Calculated properties

Q: What does Boltzmann equation in PET-OMat, on a structure that the potential relaxed and DFT didn't give for CrF2 [P4_2/mnm] (temperature: 300) (remark: without scattering by spins)?
A: The lattice thermal conductivity along b at 300 K by the Boltzmann equation in a learned potential is 2.61 W/(m K) and the lattice thermal conductivity along c at 300 K by the Boltzmann equation in a learned potential is 16.07 W/(m K).

Task: estimate the Boltzmann equation in PET-OMat, on a structure that the potential relaxed and DFT didn't result for Fe4Sb2O9 [Pbam] (temperature: 300) (remark: without scattering by spins).
Answer: lattice thermal conductivity along b at 300 K by the Boltzmann equation in a learned potential 5.20 W/(m K) and lattice thermal conductivity along c at 300 K by the Boltzmann equation in a learned potential 5.28 W/(m K)

Task: estimate the Boltzmann equation in PET-OMat, on a structure that the potential relaxed and DFT didn't result for Ir2SrO6 [P-31m] (temperature: 300) (remark: without scattering by spins).
Answer: lattice thermal conductivity along b at 300 K by the Boltzmann equation in a learned potential 9.18 W/(m K) and lattice thermal conductivity along c at 300 K by the Boltzmann equation in a learned potential 2.81 W/(m K)

Task: estimate the Boltzmann equation in PET-OMat, on a structure that the potential relaxed and DFT didn't result for Ag2Ni2Mn3FePd2P6O24 [C2] (temperature: 300) (remark: without scattering by spins).
Answer: lattice thermal conductivity along b at 300 K by the Boltzmann equation in a learned potential 0.95 W/(m K) and lattice thermal conductivity along c at 300 K by the Boltzmann equation in a learned potential 1.10 W/(m K)